According to HSE06 hybrid DFT, β-BiFeO3 (Pnma) (remark: not the ground state) has a max. atomic spin moment ms of 4.194 μ_B. When BiFeO3 (perovskite, R3c) is measured, the ordered moment is 3.7 μB (for Fe, neutron diffraction).
According to DFT (PBEsol), Ca2PdPtAu2Al4 (Amm2, orthorhombic) has an average DOS within approximately ±0.4 eV of the Fermi level of 0.477 states/eV per atom, an arithmetic mean of the Voigt and Reuss shear moduli of 22.86 GPa, a Young's modulus E in the Hill approximation of 63.36 GPa, a highest zone-center phonon frequency of the computed cell of 359.9 cm^-1, a CaPtAuAl2–CaPdAuAl2 mixing energy (I4mm endmembers as reference) of -0.594 meV per atom and a νH of 0.386.
At the OFR2 level, 1T-niobium disulfide (P-3m1, trigonal) shows an average DOS within approximately ±0.4 eV of the Fermi level of 0.535 states/eV per atom.
According to DFT (PBEsol), N substituting for O (next to 4 Eu) in Eu2Sn2O7 (Fd-3m) (1 in 28) has an average DOS within approximately ±0.4 eV of the Fermi level of 0.754 states/eV per atom, a spin polarisation near the Fermi level of 99.84 %, a net magnetic moment of the simulation cell (spin only) of 47 μ_B and a max. atomic spin moment ms of 6.067 μ_B.
According to r2SCAN meta-GGA, TiNbAl3Pt3 (Pmm2, orthorhombic) has a bulk modulus B of 175 GPa.
According to MACE-MPA-0 (machine-learned potential), Cd substituting for Ga in SrMgZnGa2 (I-4m2) (1 in 10) has a ΔE_sub of 0.44 eV.
According to PET-MAD-S 1.6 (machine-learned potential), MgCdAgInS4 (Cm, monoclinic) has an arithmetic mean of the Voigt and Reuss shear moduli of 15.01 GPa, a Young's modulus E in the Hill approximation of 41.22 GPa, a highest zone-center phonon frequency of the computed cell of 381.6 cm^-1, a Mg2AgInS4–Cd2AgInS4 mixing energy (Cm endmembers as reference) of -0.109 meV per atom, a νH of 0.373 and an aggregate compressional wave velocity VP of 4.217 km/s.
At the r2SCAN meta-GGA level, the Sb_As defect in La2AsSe (Pmmn, orthorhombic) (1 in 8) shows a ΔE_sub of 0.97 eV.
According to SevenNet-l3i5 (machine-learned potential), Pd3Cu2In (Cmmm, orthorhombic) (remark: doubtful: it relaxed to a cell whose proportions differ from the given one's by over 8%) has a bulk modulus B of 132 GPa.
At the DFT (PBEsol) level, the As_Te defect (site 2 of 4) in Cd4ZnSTe4 (Cm, monoclinic) (1 in 12) shows a computed largest spacing between adjacent energy levels near the Fermi level of 0.437 eV and a computed highest occupied to lowest unoccupied eigenvalue gap of 0.000 eV.
According to r2SCAN meta-GGA, a thin film exposing the (101) face of Fe2Co2Pd (about 11 Å thick (on the ordered crystal's own axes), with Mn for the outermost Co) has a computed band gap of 0.00 eV.
At the vdW-DF3-opt1 level, the P_Si defect (site 6 of 14) in GeSi7 (P1, triclinic) (1 in 28) (remark: doubtful: it includes the strain energy of another functional's geometry) shows a ΔE_sub of 0.23 eV.